Computed values

When a MgPd2Sb(110) slab (Fm-3m) (4.6 Å thick film) is calculated with LDA, the work function φ is 4.40 eV.
When a CoYb3(100) slab (Pnma) (10.7 Å thick film) is calculated with r2SCAN, the work function φ is 2.82 eV.